Simulation summary

PbSnO2 in I-4m2; LDA; calculated maximum gap around the Fermi energy: 0.592 eV; calculated energy gap between occupied and unoccupied states: 0.592 eV
Ba7Ga4As9 in Pmmn; PBEsol; formation energy: -0.9 eV/atom
chalcopyrite CuGaSe2 in I-42d, (110) surface, 10.0 Å film; r2SCAN+D3(BJ); VBM depth below vacuum: 5.3 eV
Cs2RbI3 in I4/mmm, neutral Cs on the Rb site (CsRb), supercell of 30 atoms; HSE06+D3(BJ); calculated maximum gap around the Fermi energy: 4.995 eV; calculated energy gap between occupied and unoccupied states: 4.995 eV